DFT results

monoclinic BiSb3Se4Te2 (Pm, no. 6), freestanding sheet, 1-layer slab
functional: DFT-LDA
ionization potential (IP): 5.62 eV

Sn5GeS3Se3, freestanding sheet
functional: GGA-PBEsol
remark: doubtful
E_vac − E_CBM: 3.43 eV

Nb2Mo2Ge3Si5 (Amm2), neutral Ge vacancy (site 3 of 3), 36-atom cell, from the pure elements
functional: LAK
remark: doubtful: it includes the strain energy of another functional's geometry
E_f: 2.31 eV

trigonal Ga2AlAs3(11-20) slab (P3m1, no. 156), 4.0 Å slab
functional: GGA-PBEsol
E_vac − E_CBM: 3.75 eV

monoclinic Hf3S5Se (Cm, no. 8), freestanding sheet, 2 layers thick
functional: vdW-DF-cx
remark: doubtful
ionization potential (IP): 6.07 eV

monoclinic WMoO6 (Pm, no. 6), freestanding sheet, 1-layer slab
functional: HSE06@PBE
remark: doubtful
E_vac − E_CBM: 6.47 eV

rhombohedral HgZnS2(11-20) slab (R3m, no. 160), 7.9 Å slab
functional: LAK
E_vac − E_CBM: 4.29 eV

Nb2VCN2 (I4/mmm), (001) surface, 6.7 Å film
functional: PW91
remark: doubtful: it includes the strain energy of another functional's geometry
surface energy: 0.61 J/m²

tetragonal Nb2WMo2(101) slab (I4/mmm, no. 139), 9.4 Å slab
functional: GGA-PBE
⟨d_NN⟩: 2.655 angstrom
film thickness t from the outermost nuclear positions: 8.416 angstrom
minimum nearest-neighbour distance: 2.555 angstrom

alpha-HfNBr, neutral bromine monovacancy (V_Br), periodic cell with 24 atoms
functional: optB88-vdW
total magnetic moment per cell: 1 μB
maximum atom-resolved spin moment: 0.339 μB

monoclinic CoPtGeSi(001) slab (P21, no. 4), 11.0 Å slab
functional: GGA-PBEsol
WF: 5.17 eV

monoclinic Hf3C2N(100) slab (C2/m, no. 12), 13.7 Å slab
functional: GGA-PBE
remark: doubtful: it includes the strain energy of another functional's geometry
surface energy: 1.57 J/m²

Fe2Co3Cu3 (P4mm), Zn substituting for Cu (next to 4 Co, 4 Cu and 4 Fe), 8.33% Zn
functional: r2SCAN meta-GGA
density of states N(E) averaged over approximately E_F ± 0.4 eV: 0.670 states/eV per atom
spin polarisation near the Fermi level: -60.71 %
total magnetic moment per cell: 43.91 μB
maximum atom-resolved spin moment: 2.933 μB

orthorhombic TaNbN2 (Pmm2, no. 25), neutral nitrogen monovacancy (V_N) (next to 2 Nb and 4 Ta), pure-element reservoirs, 32-atom supercell
functional: GGA-PBE
E_f: 4.53 eV

rhombohedral Sb(11-20) slab, 6.6 Å slab
functional: PBE+D4
ionization potential (IP): 4.81 eV

K4SbP2 (Cmcm)
functional: GGA-PBE
mean nearest-neighbour (NN) separation for phosphorus: 2.516 angstrom

cubic Al3GaAs4 (Pm-3m, no. 221)
functional: GGA-PBE
remark: doubtful: it includes the strain energy of another functional's geometry
energy of mixing ΔE_mix (reference states: AlAs and GaAs, both in space group Fm-3m): 3.005 meV/atom

rhombohedral InGaZnO4 (R3m, no. 160)
functional: AM05
theoretical largest energy gap near the Fermi level: 1.104 eV
theoretical gap between the highest occupied and lowest unoccupied levels: 1.104 eV
experiment: InGaZnO4 (phase not stated): band gap = 3.4 eV

tetragonal CaZn2Ge2 (P4/nmm, no. 129)
functional: PET-OMAD-S (machine-learned potential)
bulk modulus: 67 GPa

tetragonal Ta3NbC4 (I4/mmm, no. 139), neutral carbon monovacancy (V_C) (next to 1 Nb and 5 Ta), periodic cell with 32 atoms
functional: GGA-PBEsol
density of states N(E) averaged over approximately E_F ± 0.4 eV: 0.325 states/eV per atom

trigonal TiCrSb2(11-20) slab (P-3m1, no. 164), 8.1 Å slab
functional: r2SCAN meta-GGA
density of states N(E) averaged over approximately E_F ± 0.2 eV: 0.434 states/eV per atom
spin polarisation near the Fermi level: 12.78 %
maximum atom-resolved spin moment: 3.717 μB

trigonal CsTlTiF6 (P3m1, no. 156)
functional: DFT-LDA
remark: doubtful: it relaxed to a cell whose proportions differ from the given one's by over 8%
theoretical E_g: 3.99 eV

tetragonal YNi2B2C(100) slab (I4/mmm, no. 139), 3.5 Å slab
functional: GGA-PBEsol
density of states N(E) averaged over approximately E_F ± 0.2 eV: 0.552 states/eV per atom

triclinic PbBiSbO3S3 (P1, no. 1)
functional: r2SCAN meta-GGA
remark: doubtful
m_e*: 0.68 m0

tetragonal PbMgO2 (P4/nmm, no. 129)
functional: PBE+D3
enthalpy of formation: -1.65 eV atom⁻¹

hexagonal MoCrC2 (P63/mmc, no. 194), hafnium incorporated on the molybdenum sublattice (Hf_Mo), 1 out of 8
functional: GGA-PBEsol
unit-cell edge length a: 2.813 angstrom
cell length c: 10.90 angstrom
mean dopant-site bond length (CN = 6): 2.257 angstrom
relative variation of the volume per atom: 1.499 %

2H-BaCoO3 (P63/mmc, no. 194), strontium incorporated on the barium sublattice (Sr_Ba), x_Sr = 25%
functional: revTPSS
spin polarisation near the Fermi level: -82.42 %
total magnetic moment per cell: 4.013 μB
maximum atom-resolved spin moment: 0.781 μB

tetragonal Sc2In3GaN6 (P4mm, no. 99), yttrium incorporated on the scandium sublattice (Y_Sc) (site 1 of 2), 1 out of 8
functional: PET-OMat-S (machine-learned potential)
energy of substitution: 0.33 eV

monoclinic Ni2GeSi(001) slab (P21/m, no. 11), 11.3 Å slab
functional: rev-vdW-DF2
WF: 4.67 eV

tetragonal ZrN (I4/mmm, no. 139), with -3% equibiaxial strain applied parallel to (001)
functional: GGA-PBE
density of states N(E) averaged over approximately E_F ± 0.4 eV: 0.314 states/eV per atom

trigonal AlB2P3(11-20) slab (P3m1, no. 156), 8.5 Å slab
functional: HSEsol
theoretical E_g: 1.09 eV

trigonal AuCu2I3 (P3m1, no. 156), neutral copper monovacancy (V_Cu) (site 2 of 4), pure-element reservoirs, 36-atom supercell
functional: SevenNet-l3i5 (machine-learned potential)
E_f: -0.29 eV